Calculated properties

sphalerite-type CdTe, chlorine on the tellurium site complexed with sodium on the cadmium site, net charge 0 e by DFT-r2SCAN => average net Bader charge of 3 cadmium atoms at a distance of 3.4 Å from the defect centre 0.68 e, average net Bader charge of 3 tellurium atoms at a distance of 3.9 Å from the defect centre -0.70 e, average net Bader charge of 5 tellurium atoms at a distance of 4.7 Å from the defect centre -0.61 e, average net Bader charge of 3 tellurium atoms at a distance of 5.4 Å from the defect centre -0.60 e, average net Bader charge of 2 cadmium atoms at a distance of 6.3 Å from the defect centre 0.61 e